Computed values

LDA predicts that RaInO6I (P312) has an elastic stiffness c33 of 100.9 GPa, an elastic stiffness c44 of 37.33 GPa, an isotropic Poisson ratio (VRH) of 0.330, a polycrystalline P-wave velocity of 4.601 km s⁻¹, an aggregate shear-wave velocity V_S of 2.317 km s⁻¹ and a Debye temperature from elastic constants of 305.8 K.
GGA-PBEsol gives ordered Sc0.5Ga0.5N (P4/nmm) an elastic stiffness c33 of 382.3 GPa, an elastic stiffness c44 of 163.8 GPa, an isotropic Poisson ratio (VRH) of 0.231, a polycrystalline P-wave velocity of 8.348 km s⁻¹, an aggregate shear-wave velocity V_S of 4.938 km s⁻¹ and a Debye temperature from elastic constants of 746.1 K.
rev-vdW-DF2 gives WTaTiC3 (P-6) an elastic stiffness c33 of 742.1 GPa, an elastic stiffness c44 of 85.45 GPa, an isotropic Poisson ratio (VRH) of 0.298, a polycrystalline P-wave velocity of 6.386 km s⁻¹, an aggregate shear-wave velocity V_S of 3.423 km s⁻¹ and a Debye temperature from elastic constants of 513.4 K.
vdW-DF2 predicts that ordered Cd0.25Zn0.75Se0.75Te0.25 (R3m) has an elastic stiffness c33 of 69.58 GPa, an elastic stiffness c44 of 14.40 GPa, an isotropic Poisson ratio (VRH) of 0.314, a polycrystalline P-wave velocity of 3.642 km s⁻¹, an aggregate shear-wave velocity V_S of 1.896 km s⁻¹ and a Debye temperature from elastic constants of 205.0 K.
GGA-PBEsol gives KCa2InCl6 (R3) an elastic stiffness c33 of 25.85 GPa, an elastic stiffness c44 of 12.21 GPa, an isotropic Poisson ratio (VRH) of 0.334, a polycrystalline P-wave velocity of 3.805 km s⁻¹, an aggregate shear-wave velocity V_S of 1.900 km s⁻¹ and a Debye temperature from elastic constants of 206.8 K.
GGA-PBEsol gives TaWMoP3 (R3) an elastic stiffness c33 of 487.2 GPa, an elastic stiffness c44 of 199.5 GPa, a free-carrier plasma energy averaged over all directions of 4.962 eV, a ħω_p,ab of 4.338 eV, a bare c-axis plasma frequency ω_p,c of 6.019 eV and a (ρλ)_avg over directions of 10.98 10⁻¹⁶ Ω m².
GGA-PBEsol gives In4Bi3Se (I-42m) an elastic stiffness c33 of 43.30 GPa, an elastic stiffness c44 of 11.83 GPa, an ω_max(Γ) of the simulation cell of 146.4 cm^-1, an isotropic Poisson ratio (VRH) of 0.377, a polycrystalline P-wave velocity of 2.712 km s⁻¹ and an aggregate shear-wave velocity V_S of 1.206 km s⁻¹.
GGA-PBEsol gives TiVN (P4/nmm) an elastic stiffness c33 of 448.9 GPa, an elastic stiffness c44 of 129.9 GPa, a free-carrier plasma energy averaged over all directions of 4.830 eV, a ħω_p,ab of 5.292 eV, a bare c-axis plasma frequency ω_p,c of 3.741 eV and a (ρλ)_avg over directions of 11.11 10⁻¹⁶ Ω m².
HSE gives Pt4Cu (I4/m) an elastic stiffness c33 of 303.6 GPa, an elastic stiffness c44 of 103.7 GPa, an isotropic Poisson ratio (VRH) of 0.375, a polycrystalline P-wave velocity of 4.140 km s⁻¹, an aggregate shear-wave velocity V_S of 1.853 km s⁻¹ and a Debye temperature from elastic constants of 254.8 K.
HISS predicts that TaB2 (P63/mmc) has an elastic stiffness c33 of 738.0 GPa, an elastic stiffness c44 of 290.1 GPa, an isotropic Poisson ratio (VRH) of 0.164, a polycrystalline P-wave velocity of 7.623 km s⁻¹, an aggregate shear-wave velocity V_S of 4.833 km s⁻¹ and a Debye temperature from elastic constants of 744.9 K. When TaB2 (P6/mmm) is measured, the Debye temperature is 545 K.
B3LYP+SOC gives Li2CdI4 (I-42m) an elastic stiffness c33 of 13.68 GPa, an elastic stiffness c44 of 6.75 GPa, an isotropic Poisson ratio (VRH) of 0.259, a polycrystalline P-wave velocity of 1.951 km s⁻¹, an aggregate shear-wave velocity V_S of 1.113 km s⁻¹ and a Debye temperature from elastic constants of 106.8 K.
GGA-PBEsol predicts that CdZn4Se2Te3 (R3m) has an elastic stiffness c33 of 98.44 GPa, an elastic stiffness c44 of 18.86 GPa, an isotropic Poisson ratio (VRH) of 0.313, a polycrystalline P-wave velocity of 3.779 km s⁻¹, an aggregate shear-wave velocity V_S of 1.970 km s⁻¹ and a Debye temperature from elastic constants of 219.4 K.
GGA-PBEsol predicts that AuAgF6 (P312) has an elastic stiffness c33 of 74.53 GPa, an elastic stiffness c44 of 24.42 GPa, an isotropic Poisson ratio (VRH) of 0.348, a polycrystalline P-wave velocity of 3.111 km s⁻¹, an aggregate shear-wave velocity V_S of 1.503 km s⁻¹ and a Debye temperature from elastic constants of 205.8 K.
GGA-PBEsol predicts that Ca5Bi2O2 (P4/mmm) has an elastic stiffness c33 of 105.0 GPa, an elastic stiffness c44 of 34.84 GPa, an ω_max(Γ) of the simulation cell of 423.7 cm^-1, an isotropic Poisson ratio (VRH) of 0.240, a polycrystalline P-wave velocity of 4.436 km s⁻¹ and an aggregate shear-wave velocity V_S of 2.596 km s⁻¹.
HSE predicts that ScCuIn (P6_3/mmc) has an elastic stiffness c33 of 114.8 GPa, an elastic stiffness c44 of 49.55 GPa, an isotropic Poisson ratio (VRH) of 0.253, a polycrystalline P-wave velocity of 4.779 km s⁻¹, an aggregate shear-wave velocity V_S of 2.749 km s⁻¹ and a Debye temperature from elastic constants of 340.3 K.
BLYP gives Ca2AuO2Br (R-3m) an elastic stiffness c33 of 104.2 GPa, an elastic stiffness c44 of 16.21 GPa, an isotropic Poisson ratio (VRH) of 0.327, a polycrystalline P-wave velocity of 4.114 km s⁻¹, an aggregate shear-wave velocity V_S of 2.084 km s⁻¹ and a Debye temperature from elastic constants of 251.4 K.